First-principles data

vanadium tungsten molybdenum sulfide VWMoS6, nanosheet, on the lattice of NbWMoS6
functional: vdW-DF-C09
electronic DOS in a window of about ±0.2 eV centered on the Fermi energy: 0.380 states/eV per atom

CdSnO2 (space group P21/m)
functional: r²SCAN
shortest O nearest-neighbour distance: 2.050 angstrom
maximum first-shell O–neighbour separation r_max: 2.430 angstrom

W-Mo compound WMo2 (space group Fmmm)
functional: r²SCAN
electronic DOS in a window of about ±0.2 eV centered on the Fermi energy: 0.518 states/eV per atom
Fermi velocity averaged over the Fermi surface: 7.486 10⁵ m/s

SnSSe, nanosheet, +0.75% uniaxial strain in its plane, at right angles to a shortest lattice vector
functional: rev-vdW-DF2
effective mass of electrons: 0.35 mₑ

Sc2InAl2N5 (space group Immm), at 1.5 GPa
functional: r²SCAN+rVV10
calculated band gap: 1.82 eV

Th-Co-Ga compound ThCoGa4 (space group Cmcm), -3% uniaxial strain along [001]
functional: PBEsol
strain energy: 5.563 meV/atom
applied uniaxial stress (σ > 0 for tension): -3.679 GPa

Cd2FeClBr5 (space group P3m1), -2.25% biaxial strain in the (0001) plane
functional: rVV10
cell parameter a: 3.834 angstrom
lattice parameter c: 18.75 angstrom
ρ: 4.976 g/cc
mean NN distance: 2.720 angstrom
shortest Cl nearest-neighbour distance: 2.673 angstrom
maximum first-shell Cl–neighbour separation r_max: 2.673 angstrom

Ge7C (space group P-43m), +3% biaxial strain in the (001) plane
functional: SevenNet-l3i5 (machine-learned potential)
volume per atom: 21.4 Å3/atom

α-Ta2C (space group P-3m1)
functional: LDA
electronic DOS in a window of about ±0.2 eV centered on the Fermi energy: 0.243 states/eV per atom

hafnium cobalt iridium antimonide Hf4CoIr3Sb4 (space group P-43m)
functional: LDA
GH: 82.41 GPa
Hill-averaged Young's modulus: 215.2 GPa
c11: 290.1 GPa
c12: 132.0 GPa
c44: 84.70 GPa

CsCl-type MgSc, +2% uniaxial strain along [110], other dimensions held
functional: PBEsol
remark: without LO-TO splitting
ω_max(Γ): 267 1/cm

mercury bismuth oxide HgBiO2 (space group P63/mmc)
functional: PBE
calculated band gap: 0.00 eV

ruthenium antimonide Ru3Sb4 (space group C2/m), +2.25% uniaxial strain along [010], other dimensions held
functional: PBEsol
mean NN distance: 2.648 angstrom
shortest Sb nearest-neighbour distance: 2.599 angstrom
maximum first-shell Sb–neighbour separation r_max: 2.820 angstrom

Ag-Cu-In compound Ag3Cu2In (space group P-6m2), +3% biaxial strain in the (0001) plane, other dimensions held
functional: PET-OMat-S (machine-learned potential)
strain energy: 15.68 meV/atom
mean in-plane stress (negative in compression): 4.458 GPa

ruthenium phosphide Ru2P (space group Pnma), +0.5% biaxial strain in the (001) plane
functional: PBE
electronic DOS in a window of about ±0.4 eV centered on the Fermi energy: 0.912 states/eV per atom

zinc tin selenide ZnSnSe2 (space group P-6m2)
functional: r²SCAN+rVV10
remark: doubtful: the cell isn't fully relaxed
volume per atom: 30.6 Å3/atom

LuSBr (space group Pmmn)
functional: rev-vdW-DF2
ΔEf: -2.21 eV atom⁻¹

InSbTe3 (space group Cc)
functional: PBE
cell parameter a: 11.97 angstrom
lattice constant b: 8.165 angstrom
lattice parameter c: 8.134 angstrom
ρ: 5.344 g/cc
mean NN distance: 2.839 angstrom
β (conventional cell): 104.5 degrees

Co-Ag-Al compound CoAgAl2 (space group P4/mmm)
functional: PET-OMat-S (machine-learned potential)
ΔEf: -0.33 eV atom⁻¹

Fe-Co-Pd-Cu compound FeCoPdCu (space group Pmmm), +3% biaxial strain in the (001) plane, other dimensions held
functional: LAK
magnetic moment per atom: 1.36 μB per atom

lanthanum titanium aluminum oxide La3Ti2AlO9 (space group P-3m1), +3% shear strain between [0001] and [11-20]
functional: PBEsol
magnetic moment per atom: 0.05 μB per atom

AlBP2 (space group P3m1), on the lattice of GaBP2
functional: HSE06
calculated smallest valence-to-conduction band gap at the same k-point: 2.083 eV

C15 ScAl2 (space group Fd-3m)
functional: PW91
electronic DOS in a window of about ±0.2 eV centered on the Fermi energy: 0.618 states/eV per atom

Cd2SeTe (space group P-4m2)
functional: MACE-MPA-0 (machine-learned potential)
lowest Γ-point phonon frequency excluding acoustic modes (imaginary reported as negative): 35.56 1/cm

Hf4C3N (space group Cmmm), +3% uniaxial strain along [100]
functional: PBEsol
maximum first-shell Hf–neighbour separation r_max: 2.332 angstrom
average Poisson strain: -0.568 %

TiSiC2 (space group Pmm2)
functional: PBEsol
volume per atom: 11.1 Å3/atom

zirconium titanium silicide ZrTiSi2 (space group Pmn21), -3% uniaxial strain along [010]
functional: PBEsol
strain energy: 8.455 meV/atom
applied uniaxial stress (σ > 0 for tension): -5.610 GPa

cesium arsenide Cs3As (space group Fm-3m), at 2 GPa
functional: LDA
remark: doubtful
total (electronic + ionic) dielectric constant: 20.1

Fe-Pt-Ni compound FePtNi2 (space group P4mm)
functional: MACE-MPA-0 (machine-learned potential)
volume per atom: 12.6 Å3/atom

CdTe2 (space group Pa-3)
functional: MACE-MPA-0+D3(BJ) (machine-learned potential)
lowest Γ-point phonon frequency excluding acoustic modes (imaginary reported as negative): 20.99 1/cm

Al4N3As (space group Pmm2)
functional: PBE
ρ: 3.619 g/cc
mean NN distance: 1.987 angstrom
cell parameter a: 3.237 angstrom
lattice constant b: 6.901 angstrom
lattice parameter c: 4.619 angstrom
mean distance between the Al site and its first-shell neighbors: 1.943 angstrom

AuAlI4 (space group R-3m)
functional: PET-MAD-S 1.6 (machine-learned potential)
remark: doubtful: it includes the strain energy of another functional's geometry
ΔEf: -0.35 eV atom⁻¹